Computed values

Within mBEEF, Mn₂CuNiSe₄ (P-42m, no. 111) (remark: doubtful) is found to have a net moment of 0.88 μB per atom.

Within rev-vdW-DF2, MnN₂Se₂ (P-3m1, no. 164) (ε_biax = +1.5% in the (0001) plane) is found to have a net moment of 0.55 μB per atom.

Within DFT (r2SCAN), In3TiSn2O6 (C2/m) (C2/m order with 67% unlike pairs) is found to have a net moment of 0.08 μB per atom.

Fe₅In (P-3m1, no. 164) was studied in SCAN, where its net moment equals 2.16 μB per atom.

Fe2Co3PtNi2 (Pmm2) was studied in DFT (LDA), where its net moment equals 1.45 μB per atom.

FeBi6O12 (R-3) was studied in WC, where its net moment equals 0.16 μB per atom.

Within DFT-PBEsol, MgNi₂O₄ (I4₁/a, no. 88) (alternating spin-up and spin-down (110) planes) is found to have a net moment of 0.00 μB per atom.

CrAl (Fd-3m, no. 227) was studied in PBEsol+SOC, where its net moment equals 0.00 μB per atom.